When AuNi₂Y₆ (Immm, No. 71) is calculated with r²SCAN, the DOS at the Fermi level is 0.99 per eV per atom.
When K5LiAs2 (P63/mmc) is calculated with HSE06, the theoretical direct gap Eg^dir is 0.91 eV and the theoretical fundamental gap including spin–orbit effects is 0.83 eV.
We ran r²SCAN on La2NiSn3 (Pmm2) and found that its mean atomic volume is 27 Å³ per atom.
When Br₂Cl₃Re (P1̄, No. 2) is calculated with r²SCAN+rVV10, the net magnetic moment μ is 0.3 μB/atom.
When BaYAuSe3 (C2/m) is calculated with r²SCAN+rVV10, the E above hull is 88 meV per atom, the E_coh is 4.76 eV per atom, the ρ is 6.75 g/cm3 and the ΔEf with SOC is -1.672 eV per atom.
We ran r²SCAN on Al₃Ir₂PdY₃ (P6̄2m, No. 189) and found that its Y 4d PDOS per atom integrated over occupied states is 2.1, its centre of gravity of the occupied Y 4d states with respect to the Fermi energy is -2.72 eV, its Ir 5d PDOS per atom integrated over occupied states is 8.2, its centre of gravity of the occupied Ir 5d states with respect to the Fermi energy is -2.72 eV, its Pd 4d PDOS per atom integrated over occupied states is 9.3 and its centre of gravity of the occupied Pd 4d states with respect to the Fermi energy is -3.89 eV.
We ran r²SCAN on Au₂CaHf (P4/mmm, No. 123) (remark: metallic, and in good metals electrons carry most of the heat) and found that its B/G is 2.71, its longitudinal sound velocity is 3.42 km s⁻¹, its transverse sound velocity is 1.70 km s⁻¹, its average speed of sound is 1.91 km s⁻¹, its θ_Debye is 204 K and its glass limit of κ_lat is 0.49 W m⁻¹ K⁻¹.
We ran r²SCAN on GaMoTiV (F4̄3m, No. 216) and found that its unscreened Drude plasma frequency ħω_p is 2.79 eV, its lowest-energy plasmon is 19.67 eV, its absorptance averaged over the solar spectrum in the opaque limit is 42 %, its luminous transmittance T_lum for a 10 nm thin film is 17 % and its mean imaginary part of the interband dielectric function from 800 to 2500 nm is 41.
When Ag₃Cl₂CrF₆ (C2/m, No. 12) is calculated with r²SCAN+U, the principal EFG component Vzz at the Cr site is -2.38 ×10²¹ V/m², the Cr quadrupolar asymmetry parameter ηQ is 0.14, the Cr quadrupolar coupling constant CQ (absolute value) is 8.63 MHz, the highest zero-field quadrupole resonance frequency of the Cr nuclei is 4.33 MHz, the principal EFG component Vzz at the Cl site is 12.1 ×10²¹ V/m² and the Cl quadrupolar asymmetry parameter ηQ is 0.84.
When Nb2Sn (I4/mmm) is calculated with r²SCAN (remark: metallic, and in good metals electrons carry most of the heat), the κe (Wiedemann–Franz, 300 K) is 32 W m⁻¹ K⁻¹, the B/G is 1.92, the longitudinal sound velocity is 5.59 km s⁻¹, the transverse sound velocity is 3.10 km s⁻¹, the average speed of sound is 3.45 km s⁻¹, the θ_Debye is 384 K and the glass limit of κ_lat is 0.92 W m⁻¹ K⁻¹.
We ran r²SCAN on Al₂GeMn (Cmcm, No. 63) and found that its mean atoms-in-molecules (AIM) basin volume for Mn is 17.2 Å³, its mean atoms-in-molecules (AIM) basin volume for Al is 10.7 Å³ and its mean atoms-in-molecules (AIM) basin volume for Ge is 21.1 Å³.
We ran r²SCAN+rVV10 on AgBr4Cl (P-1) and found that its Ag 4d PDOS per atom integrated over occupied states is 9.9, its Ag 4d-band center vs. VBM (occupied states) is -2.36 eV, its Br 4p PDOS per atom integrated over occupied states is 5.1, its Br 4p-band center vs. VBM (occupied states) is -2.72 eV, its Cl 3p PDOS per atom integrated over occupied states is 5.2 and its Cl 3p-band center vs. VBM (occupied states) is -2.89 eV.
When BiMg₂O₆P (Cmcm, No. 63) is calculated with r²SCAN with spin–orbit coupling, the energy separation of the spin-split valence bands is 0.00 meV, the valence-band linear Rashba/Dresselhaus spin-splitting coefficient is 0.00 eV Å, the spin splitting ΔCB is 0.00 meV and the conduction-band spin-splitting constant α is 0.00 eV Å.
When CuGaPdSr (R3m, No. 160) is calculated with r²SCAN, the Pd quadrupolar coupling constant CQ (absolute value) is 164 MHz, the highest zero-field quadrupole resonance frequency of the Pd nuclei is 49.1 MHz, the principal EFG component Vzz at the Cu site is 6.59 ×10²¹ V/m², the Cu quadrupolar asymmetry parameter ηQ is 0.00, the Cu quadrupolar coupling constant CQ (absolute value) is 35.0 MHz and the highest zero-field quadrupole resonance frequency of the Cu nuclei is 17.5 MHz.
We ran r²SCAN on Na2HAsO4 (P21) and found that its VB1–VB2 splitting is 0.02 eV.
We ran r²SCAN on Ba₂F₈Ga (P1̄, No. 2) and found that its PDOS(EF) of barium 5d orbitals per eV per atom of Ba is 0.025, its PDOS(EF) of gallium 4s orbitals per eV per atom of Ga is 0.003, its PDOS(EF) of gallium 4p orbitals per eV per atom of Ga is 0.007 and its PDOS(EF) of fluorine 2p orbitals per eV per atom of F is 0.81.